DFT results

r2SCAN meta-GGA predicts that an ordered alloy with silicon at a site fraction x = 1/16 on the molybdenum sublattice of molybdenum (Mo) in Im-3m (Mo15Si (Pm-3m), neutral cell) has a mean lattice constant a (of the host's cell) of 3.137 Å. DFT (PBEsol) predicts that an ordered alloy with Ta on 1 of 16 Ru sites in Ru in P63/mmc (neutral Ru15Ta cell of symmetry P-6m2) has a mean lattice constant a (of the host's cell) of 2.704 Å and a mean lattice constant c (of the host's cell) of 4.284 Å. RPBE gives an ordered alloy with zinc at a site fraction x = 1/16 on the tungsten sublattice of tungsten (W) in Im-3m (W15Zn (Pm-3m), neutral cell) a mean lattice constant a (of the host's cell) of 3.190 Å. DFT (PBEsol) predicts that an ordered alloy with silicon at a site fraction x = 1/8 on the titanium sublattice of titanium nitride (TiN) in Fm-3m (neutral Ti7SiN8 cell of symmetry Fm-3m) has a mean lattice constant a (of the host's cell) of 4.178 Å. DFT (PBEsol) predicts that an ordered alloy with Si on 1 of 16 Cu sites in Cu in Fm-3m (neutral Cu15Si cell of symmetry Im-3m) has a mean lattice constant a (of the host's cell) of 3.568 Å.